With DFT (PBEsol), we obtain for a neutral H interstitial in FePd9Sn2 (P4/mmm) (24-atom cell, from the pure elements) an energy of formation of -0.4 eV.
With hybrid DFT (HSE06), we obtain for the V_Mn^{0} defect in Mn2Au3 (Fmmm) (Mn-rich limit, 30-atom supercell) (remark: doubtful: it includes the strain energy of another functional's geometry) an energy of formation of 1.1 eV.